Calculated properties

[HSEsol] GaAs (space group P42/mnm), (100) surface, 10.4 Å film: calculated energy gap = 1.59 eV [measured: bulk GaAs (phase not stated): band gap 1.4 eV (cesiated surface)]